First-principles data

In the lab, GeSe (orthorhombic) shows a band gap of 1.2 eV (approximate value). With B3PW91, we obtain for germanium monoselenide (GeSe) [No. 166] a calculated band gap E_g of 0.7 eV.

With MACE-MPA-0 (machine-learned potential), we obtain for KNaS [P63/mmc] a V/N of 26 A^3/atom.

With r2SCAN, we obtain for Nb3MoSi2Ge2 [Pmm2] (remark: doubtful: it relaxed to a cell whose proportions differ from the given one's by over 8%) a V/N of 16 A^3/atom.

With HSE06, we obtain for VMoWS4 [No. 8] (remark: not the ground state) a density of states within about 0.4 eV of the Fermi energy of 0.174 states/eV per atom, a spin polarization ratio near the Fermi energy of -2.17 %, a highest spin moment of any atom of 2.493 Bohr magnetons and a ΔE_mix vs. C2/m VMo2S4 and C2/m VW2S4 of -5.729 meV atom⁻¹.